Computed values

crystal	space group	case	functional	remark	result	measured
(111) surface of silicon with one H atop every top-layer Si atom	-	etch step (*Si)GeBr3 + HF(g) → *SiH + GeBr3F(g) (HF breaking the last Ge-Si back bond), 1.15 nm^2 surface supercell	transition-state theory on HSE06-D3(BJ)//r2SCAN+rVV10 with a ωB97M-V cluster correction	r2SCAN+rVV10 missed its lab check on barriers; a lower path may exist	log10(rate/s⁻¹) per free site, from the gas at 1 Torr and 25 °C -36.9; log10(rate/s⁻¹) per free site, from the gas at 1 Torr and 250 °C -19.8; log10(rate/s⁻¹) per free site, from the gas at 1 Torr and 600 °C -10.7; log10 of the rate coefficient in s⁻¹ for crossing the activation barrier from the adsorbed state, 25 °C -31.0; log10 of the rate coefficient in s⁻¹ for crossing the activation barrier from the adsorbed state, 250 °C -12.8	-
surface reaction Ta(C$_2$H$_4$)Cl$_4$_ads → TaCl$_4$_ads + C$_2$H$_4$_ads on Al$_3$Ta(110), Al termination	-	-	harmonic transition-state theory on rev-vdW-DF2	this method missed its lab check on barriers; the program warned about an electronic state	log10 of the reverse rate coefficient in s⁻¹ per surface site at 300 °C, for unit coverages of the reacting species 2.5	-
amorphous Al$_2$O$_3$ capped with amorphous HfO$_2$	-	O atom (bonded to 1 Al at 1.76 Å and 3 Hf at 1.98 to 2.77 Å; 2.2 Å from the defect's centre; 0.3 Å into the amorphous HfO2 from the interface) at an O vacancy (charge 0; 0.5 Å into the amorphous Al2O3 from the interface) in a stack	HSE06 ΔSCF	atoms' shifts narrowly missed their lab check; one small model of the interface	O 1s BE shift (reference: mean peak position inside the amorphous HfO$_2$, defect absent) 0.57 eV	-
reaction Ru(tmm)(CO)3(g) + 1/4 chd(g) → Ru(s) + 2/3 C6H6(g) + CH3CCH(g) + 3/2 CO2(g)	-	chd: 1,3-cyclohexadiene, tmm: trimethylenemethane	RPBE//rev-vdW-DF2	this method missed its lab check, putting depositions too far uphill	reaction energy without zero-point or thermal corrections 0.04 eV; free energy of reaction, ΔG$_r$, at 200 °C and a partial pressure of 1 bar for each gas -1.22 eV; free energy of reaction, ΔG$_r$, at 300 °C and a partial pressure of 1 bar for each gas -1.47 eV; free energy of reaction, ΔG$_r$, at 400 °C and a partial pressure of 1 bar for each gas -1.72 eV	-
gas-phase dissociative attachment (e + Pt(CO)$_2$(NH$_3$) → NH$_3$ + Pt(CO)$_2$⁻)	-	-	r2SCAN-D4//ωB97X-D3(BJ)	not checked against measurements	thermodynamic threshold (T = 0 K) -0.60 eV	-
the reaction Ti(N(CH3)2)3Cp(g) + Si2H6(g) → TiSi2(s) + 3 CH3NCH2(g) + 5/2 C2H4(g) + 2 H2(g)	-	-	rev-vdW-DF2	this method missed its lab check, putting depositions too far uphill	reaction energy without zero-point or thermal corrections 3.65 eV; free energy of reaction, ΔG$_r$, at 200 °C and a partial pressure of 1 bar for each gas -0.45 eV; free energy of reaction, ΔG$_r$, at 300 °C and a partial pressure of 1 bar for each gas -1.24 eV; free energy of reaction, ΔG$_r$, at 400 °C and a partial pressure of 1 bar for each gas -2.03 eV	-
Mo (molybdenum)	Im$\bar{3}$m	lithium on the molybdenum sublattice at the γ$_{us}$ configuration for (110) slip by 1/2[1$\bar{1}$1]	PBEsol on r2SCAN geometries	not checked against measurements	ΔE$_{seg}$ (site adjacent to the fault plane, nearest position, negative = segregation favored) -0.394 eV	-
H/Si$_{0.5}$Ge$_{0.5}$(100)-(2×1) with two H per dimer, one on each atom	-	surface Ge atom (bonded to 2 H and 2 Si; 0.1 Å above the adsorbate-free surface's top heavy atom) beside reacted F2 (split into 2 × F (on Si)), surface coverage 0.82 nm⁻²	r2SCAN ΔSCF on r2SCAN+rVV10 geometries	one random arrangement of the alloy; a 3p hole stands in for the 3d one; other products may be lower	Ge 3d5/2 core-electron binding energy (CEBE) from the adsorbate-free substrate's vacuum level on a scale anchored to one measured line 34.02 eV; ΔBE(Ge 3d5/2) vs. the substrate peak 0.38 eV; initial-state component of the Ge 3d5/2 binding energy shift with respect to the substrate line -0.10 eV; screening component of the substrate-referenced germanium 3d5/2 binding-energy shift 0.48 eV	-
amorphous InGaZnO$_4$	-	In atom (bonded to 5 O; to 6 O without the defect; 2.34 Å from the defect) at an O vacancy (charge 0; the missing O was bonded to 1 In, 1 Ga and 2 Zn; nearest metals Ga at 1.5 Å, Zn at 1.7 Å, In at 2.3 Å, Zn at 2.6 Å and Zn at 3.3 Å)	r2SCAN meta-GGA	not checked against measurements; a learned potential made the glass; with the core hole its sign may differ	In 1s binding energy shift in the initial-state approximation, relative to the In mean in the pristine film 0.16 eV; initial-state ΔBE(In 1s) vs. the same atom without the defect 0.37 eV	-
4H-SiC(0001) with bilayer-height steps and H termination away from the reaction site	-	reaction H(g) + CH3* → CH4(g) (abstraction by a radical) at a surface C atom at a step's edge, H adsorbed on a neighbouring C atom, 2.62 nm² slab cell	RPBE//r2SCAN+rVV10	not checked against measurements	reaction energy ΔE, separated reactants → separated products -1.87 eV	-
cleavage of the Ge–H bond in the SiGe cluster model GeH(SiH$_3$)$_2$-H by aqueous F⁻	-	3 extra explicit H2O, [etchant] = 1 M, direct route, no adduct	PBE0-D3(BJ)/SMD//B3LYP-D4	this method missed its lab check; the change with temperature is unreliable; ωB97M-V's barriers for Ge and SiGe are far above those from measured etch rates	log10(k$_{Eyring}$/s⁻¹) per bond at 80 °C with 1 mol/L etchant -16.0	-
monoclinic HfO2	P21/c	P on Hf's site, net spin 0 μB at charge +1 and 1 μB at charge 0, in a metastable form at charge +1	HSE06 hybrid DFT	one charge is never the lowest (negative U); one vibration describes it poorly; from an extrapolated curve; such values missed their lab check	Huang–Rhys factor S for relaxation in charge state 0 from the geometry of charge state +1 100	-
Zn(OH)(H$_2$O)$_2$-OZn(OH)(H$_2$O)$_2$ + OH⁻ reaction in water (Zn-O cleavage, cluster model of In, Ga, Zn or Sn oxide, e.g. IGZO, ITO)	-	3 extra explicit H2O, [etchant] = 1 M, hydrolysis pathway	ωB97M-V/C-PCM//B3LYP-D4	this method missed its lab check; the metal has fewer neighbors than in many solids, so may react far more easily than its film; the metal may hold too few waters; ωB97M-V's barriers on metals are below measured ones; forms with a further bridge, which can be much lower, were left out	activation free energy at 25 °C (largest rise from the reactants or any earlier minimum) 41.7 kJ/mol; log10(k$_{Eyring}$/s⁻¹) per bond at 25 °C with 1 mol/L etchant 5.5	-
amorphous multicomponent oxide with In, Ga and Zn cations in a mole ratio of 2:2:1	-	O atom (bonded to 2 In and 2 Ga at 1.82 to 2.26 Å), defect-free, melt-quenched sample 5	r2SCAN with semicore states	such values missed their lab check; a learned potential made the glass	¹⁷O quadrupole coupling C_Q (eQV_zz/h) -2.95 MHz	-
amorphous multicomponent oxide with In, Ga and Zn cations in a mole ratio of 1:3:2	-	Zn atom (bonded to 4 O; 2.97 Å from the defect) at interstitial H (charge -1; as a hydroxyl; nearest metals Ga at 2.4 Å, Zn at 2.6 Å, In at 2.9 Å, Zn at 3.0 Å and Zn at 3.0 Å)	LAK on r2SCAN geometries	such values missed their lab check; a learned potential made the glass; metals trap two of the electrons, and in HSE06 such forms are almost never as stable as charge +1; includes a lasting rearrangement of the glass	⁶⁷Zn NMR quadrupolar coupling parameter C_Q -32.2 MHz	-
clean Cu(111)	-	reaction [C5H7O2]* + Hf(OiPr)4 → OiPr* + [C5H7O2]Hf(OiPr)3* (Hf(OiPr)4 = tetraisopropoxohafnium) at a full inhibitor layer of acetylacetone (enol) (bound by Hacac → C5H7O2* + ½ H2; 2.7 per nm²), simulation cell cross-section 1.48 nm²	r2SCAN+rVV10	not checked against measurements; a product has no bond to the surface, and might desorb	reaction energy before product desorption, relative to the separated reactants -1.07 eV	-
Ni$_2$Si (dinickel silicide)	Pnma	-	rev-vdW-DF2	-	ΔH$_f$ -0.53 eV per atom	formation enthalpy -132 kJ/mol, or -0.455 eV/atom (anti-PbCl2 type, low-temperature form, 298 K)
reaction Si(CF$_3$)Cl$_2$(g) + e⁻ → SiCl$_2$⁺(g) + CF$_3$⁻(g) + e⁻	-	-	CCSD(T)//ωB97X-D3(BJ)	not checked against measurements	thermodynamic threshold (T = 0 K) 9.55 eV	-
monoclinic ZrO2	P21/c	Ru on Zr's site, net spin 3 μB at charge +1 and 2 μB at charge 0	HISS	such values missed their lab check	E$_{em}$ for electron capture at q = +1 (vertical, if radiative) 3.06 eV; vertical electron photoionization energy of the defect in charge state 0 4.89 eV	-
gaseous MoO2Cl(OtBu)	-	name: (tert-butoxo)chlorodioxomolybdenum	B2GP-PLYP-D3(BJ)//ωB97X-D3(BJ)	not checked against measurements; spin-contaminated	IE_v 11.24 eV	-
α-cristobalite SiO2(101) with 4.9 single silanols per nm²	-	band of the symmetric Mo-Cl stretch of Cl bonded to Mo (one mode per cell) at the reacting site before the step O-MoCl4* + NH3 → O-MoCl3(NH2)* + HCl (earlier: MoCl5 binds at O-H and loses Cl as HCl), 1.6 nm² cell	DFT (PBEsol)	not checked against measurements	IR intensity per cell with the field normal to the surface 25 km/mol	-
hydrolytic cleavage of the silicon–carbon bond in Si(OH)$_3$-CH$_2$SiH$_3$ (a molecular model for SiC or SiCO) by H$_3$O⁺ in aqueous acid	-	1 further explicit water, etchant at 1 mol/L, an alternative to the lowest path found, direct path with no adduct	ωB97M-V/SMD//B3LYP-D4	this method missed its lab check; with so few waters the separated reactants lie too high, so the etchant seems too reactive	activation free energy at 25 °C (largest rise from the reactants or any earlier minimum) 152.0 kJ/mol	-
EtSH adsorbed on fluorinated β-Ga2O3(010), with 2.9 terminal F and 8.7 bridging F per nm²	-	molecular adsorption, coverage 0.73 nm⁻²	r2SCAN+rVV10	the surface is metastable, as it has a lower form; a bond of the surface opens	E$_{def}$,surf 0.81 eV; adsorbate distortion energy 0.04 eV; interaction energy (E$_{int}$) of the distorted fragments, adsorbate and surface -2.56 eV; non-local dispersion part of the adsorption energy -0.28 eV	-
wurtzite-type GaN(0001) capacitor with Si-terminated CoSi$_2$(111) electrodes at zero bias	-	ferroelectric thickness 8 cation layers, mismatch strain applied to fluorite-phase CoSi$_2$, abrupt junctions, one domain	HSE06 band edges on the r2SCAN+rVV10 line-up	this method missed its lab check; an electrode reconstructed; a band edge is near the Fermi level in r2SCAN+rVV10, so carriers may spill into the film; in GaN, electron barriers came out too high and hole barriers too low	φ$_{Bn}$ at the interface where P points from the electrode into the film 0.62 eV; electron Schottky barrier height with polarization pointing toward the interface 1.54 eV; hole injection barrier at the electrode from which the polarization points away 2.61 eV; p-type Schottky barrier with polarisation pointing towards the interface 1.69 eV	-